At the DFT-r2SCAN level, YSc2Ga4 (space group Immm, orthorhombic) shows a real part of the relative permittivity at 633 nm of -3.2 and an optical dielectric constant (imaginary part, 633 nm) of 16.